CH₃OH(a) → CH₃O(a) + H(a) on the Ir(111) surface with a preadsorbed oxygen density of 9.7 atoms/nm², supercell area of 1.03 nm² / optB88-vdW//rev-vdW-DF2 (remark: the same calculation in rev-vdW-DF2 missed its lab check on clean surfaces' barriers; the barrier may be too high, as the path starts above the reactants' lowest state; the layer rearranges into a higher form than its reference, and a lower one may exist; the search may have missed a lower arrangement of the layer) / ETS − E(gas-phase reactant) 0.75 eV / transition-state destabilisation relative to the clean surface, both energies referenced to the gas (positive = less stable) 0.74 eV
monoclinic HfO₂ (P2₁/c, No. 14), C_{O}-Ti_{Hf} pair, O site (3 × Hf, 2.04–2.14 Å), q = +2 / r²SCAN / Bader partial charge q on one oxygen atom lying 1.7 Å from the defect center -1.21 e / Bader partial charge q on one oxygen atom lying 1.8 Å from the defect center -1.20 e / Bader partial charge q on one oxygen atom lying 2.3 Å from the defect center -1.33 e / Bader partial charge q on one oxygen atom lying 2.6 Å from the defect center -1.32 e / Bader partial charge q on one hafnium atom lying 2.8 Å from the defect center 2.63 e / Bader partial charge q on one oxygen atom lying 2.9 Å from the defect center -1.31 e
amorphous In-Ga oxide (In:Ga = 1:5), In atom (bonded to 6 O; 3.99 Å from the defect) at an O vacancy (charge +2; the missing O was bonded to 3 Ga; nearest metals Ga at 1.7 Å, Ga at 2.1 Å, Ga at 2.2 Å, Ga at 2.5 Å and Ga at 3.3 Å) / LAK on r²SCAN geometries (remark: such values missed their lab check, which had only other elements; a learned potential made the glass) / C_Q (e²qQ/h) of ¹¹⁵In -235 MHz
NiAl (Pm3̄m, No. 221), zinc atoms randomly occupying aluminum lattice sites, c = 11.8/100 per lattice site, or 24% relative to Al sites only / GGA-PBEsol / density of states at the Fermi level 0.48 states/(eV atom)
Si-H oxidation in Si(SiH₃)₂F-H by H₂O₂ with NH₃ in water (Si cluster model), 3 additional explicit water molecules, 1 M preassociated etchant, stepwise oxidation / ωB97M-V/SMD//B3LYP-D4 (remark: this method missed its lab check; probably too high, as this functional overestimates saddles with a long O-O bond) / Gibbs free energy barrier at 25 °C (largest rise from the reactants or any preceding minimum) 67.6 kJ mol⁻¹ / log10 of the pseudo-first-order Eyring rate constant per bond in s⁻¹ at 25 °C and 1 mol/L preassociated etchant 1.0
amorphous In-Ga oxide (In:Ga = 2:1), In atom (bonded to 6 O; 3.44 Å from the defect) at interstitial H (charge +1; as a hydroxyl; nearest metals In at 2.5 Å, In at 2.6 Å, Ga at 2.6 Å, In at 3.0 Å and In at 3.3 Å) / r²SCAN (remark: such values missed their lab check, which had only other elements; a learned potential made the glass) / C_Q (e²qQ/h) of ¹¹⁵In -387 MHz / EFG asymmetry parameter η 0.42
single Ca atom on freestanding monolayer 1H-WSe₂ with one W and its six coordinating Se atoms removed / r²SCAN+rVV10 (remark: this method missed its lab check; the empty opening is metastable) / adsorption energy at the most stable site, relative to the isolated atom (positive = bound) 5.60 eV / ΔETS for atom permeation, referenced to the gas-phase atom -5.48 eV / adsorption energy at the most stable site relative to bulk Ca, negative if more stable than the bulk -3.37 eV / energy change on moving one Ca atom from the bulk to the transition state for crossing the sheet -3.24 eV / energy of the lowest-energy site referenced to the adatom on the pristine sheet -4.63 eV / ETS for penetration vs. adatom on the pristine sheet -4.51 eV
SiBr3I adsorbed on Si-terminated Mo5Si3(110) / RPBE//rev-vdW-DF2 (remark: the same calculation in rev-vdW-DF2 missed its lab check) / ΔE_ads (negative for stable adsorption) 0.34 eV / E_f (vs. HBr(g), SiH₄(g), HI(g), H₂(g)) -2.21 eV
cyclo[CH(O)CHCH₂CH₂CHCH]_ad + O_ad → cyclo[CH(O)CHCHCH₂CHCH]_ad + OH_ad on the (100) surface of Rh / rev-vdW-DF2 (remark: not checked against measurements) / reaction energy relative to isolated adsorbed species, without coadsorbate interactions -0.53 eV
W (Im3̄m, No. 229), kink in the [11̄1]-oriented step on the (110) surface, unreconstructed, from vicinal (17 14 5̄), kink spacing 11.8 Å, terrace width 9.2 Å, averaged over W atoms with coordination number 8 (cutoff 3.28 Å) / GGA-PBEsol / outward displacement from the bulk position normal to the vicinal surface -0.18 Å / mean bond strain with respect to the bulk crystal -2.8 % / centre of gravity of the occupied d states referenced to the Fermi energy -2.27 eV
bixbyite In₂O₃, Zn_{In}-Hᵢ pair, most stable configuration of each charge state / HSEsol (remark: not checked against measurements) / V_rel (q = 0) -1.7 Å^3 / lower bound over defect orientations of the formation energy change per unit tensile biaxial strain in the (001) plane, defect charge 0 -12 meV/% / maximum dE_f/dε over defect orientations for biaxial tensile strain in the (001) plane, charge state 0 77 meV/% / dE_f/dε for uniaxial stress ∥ [110] (ε > 0 in tension, q = 0, min. over orientations) -13 meV/% / dE_f/dε for uniaxial stress ∥ [110] (ε > 0 in tension, q = 0, max. over orientations) 40 meV/%
diamond cubic Si, Zn_{Si}-Feᵢ pair, most stable configuration of each charge state / DD-r²SCAN / minimum principal component of the elastic dipole tensor for q = 0 (positive = expansive) 2.0 eV / median of the three elastic dipole tensor eigenvalues for the defect with charge 0 (positive when the crystal tends to expand) 3.5 eV / highest principal component of the elastic dipole tensor, P_max (charge state 0, positive for expansion of the host) 6.3 eV
added hydrogen atom in amorphous W₃₆Si₁₄N₅₀, in one cell, at the highest saddle of the easiest endless path, with nearby atoms N 1.26, W 1.84, N 2.20 Å away, without zero-point energy / PBEsol on rescaled r²SCAN geometries (remark: not checked against measurements; for H in metallic glasses such barriers are mostly above the measured ones; a learned potential made the glass) / activation energy for permeation per atom relative to H₂ gas 0.90 eV / activation energy for diffusion 1.37 eV
amorphous Ga-Zn oxide (Ga:Zn = 1:5), O atom (bonded to 4 Zn; 3.62 Å from the defect) at an O vacancy holding two H (charge +2; as one H on metal and a hydroxyl; the missing O was bonded to 2 Ga and 1 Zn; nearest metals Ga at 1.7 Å, Zn at 2.0 Å, Ga at 2.9 Å, Zn at 3.0 Å and Ga at 3.3 Å) / LAK on r²SCAN geometries (remark: such values missed their lab check; a learned potential made the glass) / ¹⁷O C_Q -2.49 MHz
perovskite BaZrO₃ with 1 Sc_Zr and 1 Ta_Zr substitutions in 8 formula units, most stable ordering identified (P4/mmm), optimized at zero stress / DD-PBE0 on r²SCAN+rVV10 geometries (remark: not checked against measurements; its symmetry isn't settled) / theoretical Eg 4.63 eV
α-quartz SiO₂, Mg_{Si}-Kᵢ pair, charge 0, spin 1/2, about C1 symmetry, nucleus: Si with 4 O at 1.60 to 1.63 Å, 1.63 Å from the atom with the most spin / DD-PBE0 on HSE06 geometries (remark: HSE06, which gave the structure, may spread the hole too far) / Voronoi atomic spin population ρ -0.004 electrons